HSE06 run on Rb4Hg2O (space group C2/m), (010) facet, thickness t = 8.5 Å (remark: doubtful: it includes the strain energy of another functional's geometry) finished: γ_surf = 0.1 J/m2